Calculated properties

| Crystal | Symmetry | Theory | High-frequency dielectric constant ε_∞ (r2SCAN) |
|---|---|---|---|
| BiSbS3 | Pnma | r2SCAN | 11.61 |